DFT results

formula  space group  theory  remark  result  experimental value
rock-salt BrCs  No. 225  r2SCAN+rVV10  -  net magnetic moment μ 0.00 μB/atom  -
AgBiNa  No. 187  r2SCAN+rVV10  -  enthalpy of formation -0.21 eV per atom  -
GdFe(NH2)6  P-1  r2SCAN+rVV10  the magnetic order is undecided  largest atomic magnetic moment 6.91 μ_B; saturation magnetic polarisation J_s 0.08 T; energetic preference for ferromagnetism over the lowest-lying alternative ordering -0.2 meV per magnetic atom  -
Cs2I6LiSc  No. 164  r2SCAN+rVV10  -  crystallographic density D_x 4.52 g/cm³; energy relative to the most stable decomposition products -13 meV atom⁻¹; cohesive energy (E_coh) 3.22 eV per atom  -
MgMn2N2  No. 12  DFT (r2SCAN)  -  crystallographic density D_x 5.14 g/cm³; energy relative to the most stable decomposition products -6 meV atom⁻¹; cohesive energy (E_coh) 4.25 eV per atom; density of states at the Fermi energy 0.23 per eV per atom  -
GaMg2Zn3  No. 194  DFT (r2SCAN)  -  net magnetic moment μ 0.00 μB/atom  -
Mn2O4Pb  No. 40  r2SCAN+U  -  crystallographic density D_x 7.20 g/cm³; energy relative to the most stable decomposition products 64 meV atom⁻¹  -
Co2NiO4  No. 91  r2SCAN+U  -  crystallographic density D_x 5.90 g/cm³; energy relative to the most stable decomposition products 36 meV atom⁻¹  Co2NiO4 (spinel, Fd-3m): density = 6.015 g/cm³ (X-ray density)